{"formula": "orthorhombic Sc3MgAg", "sg": "Cmcm", "xc": "r2SCAN meta-GGA", "plasma frequency [eV]": 2.77, "rms Fermi velocity [×10⁵ m/s]": 3.01, "resistivity times mean free path [×10⁻¹⁶ Ω m²]": 21.0, "lowest plasma frequency [eV]": 2.31, "highest plasma frequency [eV]": 3.12, "resistivity times mean free path along best axis [×10⁻¹⁶ Ω m²]": 17.2}
{"formula": "cubic Co2VSi", "sg": "Fm-3m", "xc": "r2SCAN meta-GGA", "plasma frequency [eV]": 3.53, "rms Fermi velocity [×10⁵ m/s]": 2.83, "resistivity times mean free path [×10⁻¹⁶ Ω m²]": 12.0, "spin polarisation of current [%]": 100}